compound	space group	system	functional	V/N [Å3/atom]
Al2SSe2	#71	-	PBEsol	19.6
Co2ScC	#180	uniaxial strain ε = -1.2% along [1-100]	r2SCAN	11.2